Task: estimate the r2SCAN, against HSE06's band edges result for Co$_{i}$ in Al$_2$SnO$_4$ (#40).
Answer: donor transition level below the conduction band minimum 1.38 eV, acceptor transition level relative to the valence band maximum 3.82 eV and energy separation between the deepest defect level and the nearest band edge 1.59 eV

Q: What does a hydrogen-like model (on r2SCAN's band mass) give for interstitial Co in BaTiO3 (Amm2) (remark: a hydrogen-like estimate)?
A: The donor transition level below the conduction band minimum is 0.00 eV.

Task: estimate the r2SCAN, against HSE06's band edges result for O$_{i}$ in Ba$_2$Si$_5$N$_8$ (#31).
Answer: donor transition level below the conduction band minimum 3.39 eV, acceptor transition level relative to the valence band maximum 2.07 eV and energy separation between the deepest defect level and the nearest band edge 2.06 eV

Q: What does r2SCAN+rVV10, against HSE06's band edges give for Rh$_{Ta}$ in Ba$_3$TaAs$_3$O (#62)?
A: The donor transition level below the conduction band minimum is 1.40 eV, the acceptor transition level relative to the valence band maximum is 0.28 eV, the energy separation between the deepest defect level and the nearest band edge is 0.59 eV, the defect PL peak position is 0.79 eV and the classical barrier for nonradiative carrier capture is 0.61 eV.

Task: estimate the r2SCAN, against HSE06's band edges result for interstitial Ag in hexagonal La2O3 (P-3m1).
Answer: donor transition level below the conduction band minimum 1.08 eV and energy separation between the deepest defect level and the nearest band edge 1.08 eV

Q: What does r2SCAN, against HSE06's band edges give for N$_{O}$ in δ′-strontium metasilicate (#14)?
A: The donor transition level below the conduction band minimum is 5.34 eV, the N defect level depth (deepest level) is 2.23 eV and the acceptor transition level relative to the valence band maximum is 2.23 eV.

Q: What does r2SCAN, against HSE06's band edges give for H$_{i}$ in orthorhombic perovskite PZO (#55)?
A: The donor transition level below the conduction band minimum is 0.92 eV, the energy separation between the deepest defect level and the nearest band edge is 0.92 eV, the acceptor transition level relative to the valence band maximum is 2.94 eV and the formation energy of interstitial H⁺ with the Fermi level at the valence band maximum is -1.17 eV.

Q: What does r2SCAN, against HSE06's band edges give for Ca$_{Bi}$ in orthorhombic bismuth metasilicate (#36)?
A: The donor transition level below the conduction band minimum is 3.33 eV, the acceptor transition level relative to the valence band maximum is 0.69 eV and the energy separation between the deepest defect level and the nearest band edge is 0.69 eV.

Q: What does r2SCAN, against HSE06's band edges give for Ag$_{i}$ in Cu$_2$GeO$_3$ (#9)?
A: The donor transition level below the conduction band minimum is 0.65 eV, the acceptor transition level relative to the valence band maximum is 0.90 eV and the energy separation between the deepest defect level and the nearest band edge is 0.65 eV.

Q: What does r2SCAN+rVV10, against HSE06's band edges give for interstitial Zn in Bi3AsTe6 (R3m)?
A: The donor transition level below the conduction band minimum is 0.23 eV and the energy separation between the deepest defect level and the nearest band edge is 0.23 eV.

Q: What does a hydrogen-like model (on r2SCAN's band mass) give for Mg$_{i}$ in Y$_4$C$_7$ (#14) (remark: a hydrogen-like estimate)?
A: The donor transition level below the conduction band minimum is 0.00 eV and the energy separation between the deepest defect level and the nearest band edge is 0.01 eV.

Q: What does r2SCAN+rVV10, against HSE06's band edges give for Na$_{i}$ in Ag$_2$HgSiSe$_3$S (#8)?
A: The donor transition level below the conduction band minimum is 0.09 eV, the acceptor transition level relative to the valence band maximum is 1.12 eV and the energy separation between the deepest defect level and the nearest band edge is 0.09 eV.